First-principles data

* Br6 Ge1 Pb2 (P3̄1m, No. 162): vdW-DF3-opt1 electron band mass 0.36 m_0
* Au1 Bi2 Ni1(101̄0) (P3̄m1, No. 164), 15.0 Å thick: r2SCAN (remark: doubtful) density of states within about 0.2 eV of the Fermi energy 0.466 states/eV per atom
* Ca1 Mg2 S3(010) (Immm, No. 71), 13.5 Å thick: LDA conduction band minimum below the vacuum level 2.5 eV
* Al7 As4 P3 (R3m, No. 160), Cd incorporated on the Al sublattice (site 2 of 7), on 1 of 21 sublattice sites: HSE06 theoretical largest energy gap near the Fermi level 1.935 eV, theoretical energy of the lowest unoccupied state relative to the highest occupied state 0.000 eV
* Ag1 La1 Zn2 (Fm3̄m, No. 225), neutral La vacancy, 32-atom supercell, elemental reference states: PET-OMat-S (machine-learned potential) E_f 0.9 eV
* awaruite (Ni₃Fe), Al incorporated on the Ni sublattice, on 1 of 24 sublattice sites: r2SCAN substitution energy -0.5 eV
* Lu2SbPO8 (P-42m): MACE-MPA-0 (machine-learned potential) ΔE_f -2.7 eV/atom
* Ag1 In1 Te3 Zn1(010) (Cm, No. 8), 4.5 Å thick: HSE06 conduction band minimum below the vacuum level 3.4 eV
* Al4 Mg1 Y1(101̄0) (P3̄m1, No. 164), 9.5 Å thick: r2SCAN+rVV10+SOC (remark: doubtful: it includes the strain energy of another functional's geometry) specific surface energy 1.2 J/m2
* C1 Hf1 S1 Zr1 (P6₃mc, No. 186): r2SCAN+SOC density of states within about 0.4 eV of the Fermi energy 0.211 states/eV per atom
* Sb2 Sn1 Te4 (R3̄m, No. 166), Cd incorporated on the Sn sublattice, on 1 of 4 sublattice sites: vdW-DF2 theoretical largest energy gap near the Fermi level 0.298 eV, theoretical energy of the lowest unoccupied state relative to the highest occupied state 0.298 eV
* Co5 Rh3 Ru2 (P3m1, No. 156), Ni incorporated on the Ru sublattice (site 2 of 2), Ni doping level: 25%: optB86b-vdW density of states within about 0.4 eV of the Fermi energy 1.291 states/eV per atom, spin polarization near the Fermi level -12.43 %, M_tot per cell 18.45 μ_B, highest spin magnetic moment among all atomic sites 1.762 μ_B
* Ga1 In6 P7 (Imm2, No. 44), Si incorporated on the In sublattice (site 3 of 3), on 1 of 12 sublattice sites: HSE06 theoretical largest energy gap near the Fermi level 1.375 eV, theoretical energy of the lowest unoccupied state relative to the highest occupied state 0.000 eV
* Cu1 Ni3(110) (P4/mmm, No. 123), 8.7 Å thick: HSE06 theoretical VBM–CBM gap 0.0 eV
* Nb2Co2GaSb (I-42d), (110) surface, 8.2 Å film: LDA work function φ 4.4 eV
* Co2 O7 V2 (C2/m, No. 12): HSE06 ΔE_f -2.1 eV/atom
* kesterite-type Cu₂ZnGeS₄, Na incorporated on the Cu sublattice (site 1 of 2), on 1 of 10 sublattice sites: MACE-MPA-0 (machine-learned potential) substitution energy -0.9 eV
* Ge2 Hf1 Ta2 (P4/mbm, No. 127): r2SCAN density of states within about 0.4 eV of the Fermi energy 0.300 states/eV per atom, G_VRH 108.4 GPa, Hill Young's modulus E_H 271.8 GPa, c11 334.5 GPa, c12 99.36 GPa, c13 123.7 GPa
* Ba1 In3 Zn1(100) (I4mm, No. 107), 7.1 Å thick: r2SCAN+rVV10 work function φ 3.7 eV
* Al1 As2 Ga3 In2 Sb4 (C222, No. 21): r2SCAN (remark: doubtful: the cell and its end members may not have kept one structure) energy relative to the composition-weighted average of In₃Ga₃As₂Sb₄ and Al₃Ga₃As₂Sb₄ in their C222 forms 7.522 meV atom⁻¹
* C1 N3 Y8 (R3̄m, No. 166), neutral Y self-interstitial, 48-atom simulation cell: MS2 density of states within about 0.4 eV of the Fermi energy 0.612 states/eV per atom
* Co3 Ni2 Pt1(112̄0) (P3m1, No. 156), 6.4 Å thick: HSEsol total magnetic moment per atom 1.4 μB per atom
* Ba2 Pd4 S7 Sb1 (Cm, No. 8), pair in the close arrangement: r2SCAN+D3(BJ)-ATM (remark: doubtful: the reference from which the result counts may be unsound) E(pair) − E(isolated defects) -0.974 eV
* Al1 N1 O2 Zn2 (Cmc2₁, No. 36): PBEsol+D3(BJ) theoretical lowest direct bandgap 1.747 eV
* TaNiSi (F-43m): HSE06 theoretical VBM–CBM gap 0.0 eV
* Rh3 Ti1 (Pm3̄m, No. 221): PBEsol density of states within about 0.4 eV of the Fermi energy 0.904 states/eV per atom
* In2 S2 Se1(001) (C2/c, No. 15), 11.9 Å thick: HSE06 theoretical VBM–CBM gap 1.9 eV
* Sr4PdZn3 (Pmm2): r2SCAN lattice parameter along the a axis 4.523 Å, length of lattice vector b 4.548 Å, c 11.79 Å
* As4 Sc5 Se1 (I4/m, No. 87): r2SCAN+SOC density of states within about 0.4 eV of the Fermi energy 0.229 states/eV per atom
* Te1 Zn1 (Pmmn, No. 59): r2SCAN lattice parameter along the a axis 4.311 Å, length of lattice vector b 13.37 Å, c 6.430 Å, mass density 5.187 g/cm3, mean distance to the closest neighbouring atom 2.626 Å, smallest interatomic separation 2.615 Å; vs measured: Te1 Zn1 (cubic, F-43m): density = 5.72 g/cm³ (298 K)
* Sr2MgZn4Si3 (P-4m2), neutral N interstitial, 30-atom cell: r2SCAN+SOC density of states within about 0.4 eV of the Fermi energy 0.242 states/eV per atom
* In2 Pd3 Zn1(101) (P4/mmm, No. 123), 12.0 Å thick: WC density of states within about 0.2 eV of the Fermi energy 0.392 states/eV per atom